Q: What does HSE06 ΔSCF on r2SCAN geometries give for a Ga atom (neighbours O at 1.80, 1.83 and 1.85 Å; H at 1.69 Å; nearest metal Ga at 3.11 Å; 1.69 Å from the defect) at an O vacancy holding one H (charge +1; as H on metal; the missing O was bonded to 2 In and 2 Ga; nearest metals Ga at 2.0 Å, In at 2.1 Å, Ga at 2.3 Å, In at 2.7 Å and Ga at 3.3 Å) in a-In-Ga-O (cation ratio In:Ga = 3:1) (remark: not checked against measurements; a learned potential made the glass; without the cell's charged background, about 0.2 eV higher per unit of positive charge)?
A: The core-electron binding energy shift ΔCEBE of Ga 2p from the Ga mean in the defect-free film is -0.08 eV.

Task: estimate the r2SCAN+rVV10 result for the reaction HfCl4 → HfCl3* + Cl* at a full inhibitor layer of butylphosphonic acid (bound by BuPO3H2 → PC4H10O3* + ½ H2; 5.4 per nm²) on clean Cu(111) (supercell area of 1.48 nm²) (remark: not checked against measurements; the inhibitors move aside, over an unknown barrier; the top may be a constrained point on the way into the layer).
Answer: saddle-point energy relative to the isolated reactants 2.53 eV and inhibitor-induced shift in transition-state energy (inhibited minus uninhibited surface, each at its best site) 3.64 eV

Task: estimate the transition-state theory with Eckart tunneling on r2SCAN-D4//ωB97X-D3(BJ) result for the gas-phase reaction Ru(C2H5)Cp(CO)2 + SiH(NH2)3 → RuH(C2H5)(CO)2 + Si(NH2)3(cyclo[CHCHCHCHCH]) (second reactant: a molecular model of a hydride on nitride; surface modeled: silicon nitride) (remark: not checked against measurements; another of the model's groups binds in the highest saddle, which may lie too low).
Answer: base-10 logarithm of the limiting high-pressure rate constant k∞ in cm³ molecule⁻¹ s⁻¹ at 100 °C -36.7, base-10 logarithm of the limiting high-pressure rate constant k∞ in cm³ molecule⁻¹ s⁻¹ at 200 °C -32.5, base-10 logarithm of the limiting high-pressure rate constant k∞ in cm³ molecule⁻¹ s⁻¹ at 300 °C -29.8 and base-10 logarithm of the limiting high-pressure rate constant k∞ in cm³ molecule⁻¹ s⁻¹ at 400 °C -27.8

Q: What does r2SCAN ΔSCF give for an In atom (with a share of the trapped electrons; neighbours O at 2.03, 2.18, 2.18 and 2.39 Å; nearest metal In at 2.83 Å; 1.65 Å from the defect) at an O vacancy (charge 0; the missing O was bonded to 3 In; nearest metals In at 1.6 Å, In at 2.0 Å, In at 2.3 Å, In at 3.6 Å and In at 3.6 Å) in amorphous In-Zn oxide (In:Zn = 2:1) (remark: not checked against measurements; a learned potential made the glass; it may ionize in a larger cell)?
A: The core-electron binding energy shift ΔCEBE of In 3d from the In mean in the defect-free film is -0.49 eV.

Task: estimate the r2SCAN meta-GGA result for wurtzite AlN doped with 8.33% La on the cation sites ((0001) film, equibiaxial strain -2%, one SQS realization, cell contents Al44La4N48) (remark: the same calculation in r2SCAN+rVV10 missed its lab check).
Answer: thickness-extensional coupling factor squared, k_t² 3.3 %

Task: estimate the transition-state theory on ωB97M-V//r2SCAN+rVV10 result for the reaction MoOCl4 → MoOCl4* (with its Mo=O added across a bond of the surface's Si, which opens) on amorphous SiO2 slab bearing 4.1 surface Si-CH3 groups per nm² (10 Pa gas pressure, 1.45 nm² cell) (remark: r2SCAN+rVV10 missed its lab check on sticking probabilities; an unconfirmed saddle; may include the release of crowding strain; one patch of a glass that a learned potential made; the product can fall back, so it assumes a further step that takes 1 s; the slab may have a lower form; with estimated vibrations).
Answer: log10(r_net / s⁻¹) per site at 150 °C, competing reactions neglected -19.5, log10(r_net / s⁻¹) per site at 250 °C, competing reactions neglected -18.3, log10(r_net / s⁻¹) per site at 350 °C, competing reactions neglected -17.5 and log10(r_net / s⁻¹) per site at 450 °C, competing reactions neglected -16.9

Q: What does r2SCAN ΔSCF give for Si on the Ga site paired with a vacancy on the Zn sublattice (Si_Ga–V_Zn) in InGaZnO4 in P2/m (Ga and Zn ordered in rows, charge -1, atom: O with 1 Si at 1.65 Å and 2 Zn at 2.00 to 2.04 Å, 1.6 Å from the defect) (remark: such values missed their lab check)?
A: The oxygen 1s core-electron binding energy minus its value at the same site in the defect-free lattice is 0.33 eV, the O 1s core-level shift with respect to the site-averaged pristine bulk value is 0.40 eV, the initial-state contribution to the O 1s core-level shift relative to the same site in the perfect crystal is -0.10 eV and the final-state contribution to the O 1s core-level shift relative to the same site in the perfect crystal is 0.43 eV.

Q: What does HSE06+rVV10 on r2SCAN+rVV10 geometries give for single Sn atom on free-standing monolayer 1H-MoS2 with one S of the top layer substituted by O (remark: the same calculation in r2SCAN+rVV10 missed its lab check)?
A: The binding energy at the global-minimum site with respect to the free atom, positive if bound is 1.32 eV, the energy of the transition state for crossing the sheet, with the free atom as zero is 3.98 eV, the energy relative to an adatom on the pristine sheet at its deepest site is -0.17 eV and the ΔETS for passing through the sheet (ref. adatom on pristine sheet) is 5.13 eV.

Task: estimate the HSE06-D3(BJ)//r2SCAN+rVV10 result for the reaction SiH3(g) + Cl* → SiH3Cl(g) (abstraction by a radical) at a surface Si atom on Cl:Si(111) surface (simulation cell of area 1.15 nm²) (remark: not checked against measurements).
Answer: E(pre-reaction complex) − E(surface) − E(gas-phase reactant) -0.19 eV, net energy change from isolated reactants to isolated products -0.53 eV, energy change on going from infinitely separated reactants to surface-bound products, before any desorb -0.91 eV and gaseous product desorption energy 0.38 eV

Q: What does RPBE + transition-state theory with r2SCAN vibrations give for the Ni adatom on Al/Ni-terminated D513 Ni2Al3(11-20) (ideal bulk-truncated surface) (remark: the same calculation in r2SCAN missed its lab check on pure metals' adatoms; uses lower magnetic states in which it wasn't relaxed; this ideal face wouldn't be stable in equilibrium)?
A: The log10 of the defect diffusivity along [001] in cm²/s at 300 °C is -19.9, the log10 [δ_sD_s (cm³/s)] along [001], 100 °C, stoichiometric compound is -41.4, the log10 [δ_sD_s (cm³/s)] along [001], 300 °C, stoichiometric compound is -30.2 and the log10 [δ_sD_s (cm³/s)] along [001], 400 °C, stoichiometric compound is -27.1.

Q: What does HSE06 ΔSCF on r2SCAN+rVV10 geometries give for the bare wurtzite ZnO(10-10) surface (remark: its calibration, in a metal, may not carry over)?
A: The bulk-like Zn 2p3/2 binding energy at about 5 Å depth (vacuum-level reference, calibrated using one measured line) is 1026.16 eV.

Task: estimate the HSE06 on r2SCAN+rVV10 geometries result for Y-doped rocksalt Al0.83Sc0.17N with 2.08% of the cation sites substituted (fully relaxed, single Al39Sc8YN48 SQS) (remark: this method missed its lab check).
Answer: theoretical bandgap energy (counting any defect levels) 3.16 eV

Q: What does rev-vdW-DF2 give for IrF adsorbed on Ir(211) already carrying 7.3 CO adsorbates per square nanometre (A = 1.09 nm²) (remark: this method missed its lab check on clean surfaces; the layer rearranges into a higher form than its reference, and a lower one may exist; the layer has a lower arrangement that the search missed)?
A: The E_f [reference phases: Ir(s), HF(g), H2(g)] is 0.27 eV and the change in adsorbate binding energy from the clean surface (positive = weakened, negative = strengthened) is 0.51 eV.

Q: What does DLPNO-CCSD(T)/CBS//B3LYP-D4 plus ωB97M-V/SMD solvation give for Si-Si bond breaking by a pair of HF molecules in water for silicon modeled as a Si(SiH3)F2-SiH3 cluster (extra explicit H2O: 3, etchant: 1 mol/L, preassociated, mechanism: associative) (remark: this method missed its lab check)?
A: The ΔG of the reactant complex vs. separated reactants (25 °C) is 36.7 kJ mol⁻¹, the Gibbs free energy of the first transition state (Si-F bond formation) relative to the separated reactants at 25 °C is 40.1 kJ mol⁻¹, the G(adduct intermediate) − G(separated reactants) at 25 °C is 38.3 kJ mol⁻¹, the second transition-state free energy at 25 °C for silicon–silicon bond cleavage with 3 hydrogen transfers, referenced to infinitely separated reactants is 104.1 kJ mol⁻¹ and the ΔG(separated reactants → product complex) at 25 °C is -107.7 kJ mol⁻¹.

Task: estimate the PBE0-D3(BJ)//ωB97X-D3(BJ) result for the gas-phase protolysis SiH3N(CH3)2 + HCOOH → SiH2(N(CH3)2)(OCHO) + H2.
Answer: enthalpy of reaction at 298 K -91.9 kJ mol⁻¹

Q: What does r2SCAN+rVV10 give for the reaction Ga(CH3)3(g) + NH2* → NH(Ga(CH3)2)* + CH4(g) (exchange with a surface group; the two bonds swap partners) at a surface Al atom on H-terminated AlN(0001) apart from the reaction site (3/4 ML H, with an H-terminated Al neighbour, 1.00 nm² supercell) (remark: the surface rearranged as it relaxed)?
A: The net Bader charge of the reacting N atom at the saddle point is -1.81 e, the net Bader charge of the reacting H atom at the saddle point is 0.34 e, the net Bader charge of the reacting Ga atom at the saddle point is 1.35 e and the net Bader charge of the reacting C atom at the saddle point is -0.45 e.

Q: What does BEEF-vdW on rescaled rev-vdW-DF2 geometries give for Si in place of one Rh atom 0.5 Å below the Si-terminated MnP-type RhSi(011) surface (shortest axis b, longest axis c, silicon relaxes out of the lattice site) (remark: the same calculation in rev-vdW-DF2 missed its lab check on pure metals; reference state: a whole plane shifted sideways, so it may depend on the slab's size)?
A: The segregation energy E_seg with respect to the same type of site at a depth of 3.3 Å (negative if this site is favoured) is -0.49 eV.

Task: estimate the DD-r2SCAN result for a lattice vacancy (V_C) in C in Fd-3m (lowest-energy structure taken separately for each charge) (remark: the spin is unsure).
Answer: lowest eigenvalue of the elastic dipole tensor in charge state 0 (positive for lattice expansion) -2.8 eV, intermediate principal elastic dipole component, charge 0 (sign convention: positive = expansive) 5.7 eV and highest principal component of the elastic dipole tensor, P_max (charge state 0, positive for expansion of the host) 5.7 eV

Task: estimate the r2SCAN on r2SCAN+rVV10 geometries result for an O atom (bonded to H and C, and to 2 Mo of the surface) of intact adsorbed hexafluoroacetylacetone (enol) on bare Mo(110) (coverage 0.89 per nm²).
Answer: Bader effective charge of oxygen in the ground state -1.19 e, QTAIM charge of O in the presence of the core hole, including the hole's charge -0.83 e and core-hole-induced increase in the adsorbate's Bader electron count (overestimates CT) 0.64

Task: estimate the r2SCAN meta-GGA result for N-decorated O vacancy near the interface of amorphous Al2O3 on amorphous InGaZn4O7 (a-InGaZn4O7 side of interface 2, d = 0.2 Å) (remark: one site in one model; a metastable level in HSE06; the glass itself may hold the carrier; includes a wider rearrangement of the stack; the same calculation in HSE06 missed its lab check).
Answer: trap energy ET − EV for the +3/+2 transition, with respect to the a-InGaZn4O7 valence band 0.30 eV

Q: What does r2SCAN + T-matrix and Boltzmann transport give for interstitial C in α-Al2O3 in R-3c (charge +4, no free-carrier scattering, averaged over directions) (remark: this method missed its lab check on dopants that give free carriers; the defect's scattering is probably a little low)?
A: The lattice thermal conductivity κL (300 K, 1e17 defects/cm³) is 39.5 W/m·K, the 300 K lattice thermal conductivity at a defect density of 1E18 cm-3 is 39.3 W/m·K, the lattice thermal conductivity at room temperature for a defect concentration of 1 × 10¹⁹ cm⁻³ is 37.7 W/m·K, the lattice thermal conductivity at room temperature for a defect concentration of 1 × 10²⁰ cm⁻³ is 29.1 W/m·K and the lattice thermal conductivity (LTC) with 1 × 10^21 defects/cm^3 at room temperature is 15.7 W/m·K.

Task: estimate the HSE06-D3(BJ)//r2SCAN+rVV10 result for the etch step Cl2(g) → Cl (held as an anion, near the surface but with no covalent bond to it) + Cl (on 1 S) (Cl2 breaking its Cl-Cl bond) on monolayer MoS2 (cell area 1.40 nm²) (remark: not checked against measurements; a lower path may exist).
Answer: E(TS) − E(adsorbed state) 1.53 eV, ΔETS (relative to the separated reactants) 1.23 eV, backward reaction barrier 0.24 eV and effective barrier, defined as the largest rise from any state to a later state 1.53 eV

Q: What does binary-encounter-Bethe (BEB) theory on Hartree-Fock orbitals with an ωB97M-V threshold give for gaseous TaO2I (name: iododioxotantalum) (remark: not checked against measurements; Hartree-Fock's electronic state may differ from DFT's)?
A: The Maxwellian-averaged ionization rate coefficient at an electron temperature of 2 eV is 2.9e-16 m³/s, the Maxwellian-averaged ionization rate coefficient at an electron temperature of 3 eV is 2.5e-15 m³/s, the Maxwellian-averaged ionization rate coefficient at an electron temperature of 5 eV is 1.7e-14 m³/s and the Maxwellian-averaged ionization rate coefficient at an electron temperature of 10 eV is 8.3e-14 m³/s.

Task: estimate the HSE06 on r2SCAN+rVV10 geometries result for wurtzite Al0.75Sc0.25N doped with 8.33% B on the cation sites ((0001) film, equibiaxial strain -1%, one SQS realization, cell contents Al32Sc12B4N48) (remark: this method missed its lab check).
Answer: theoretical bandgap energy (counting any defect levels) 3.47 eV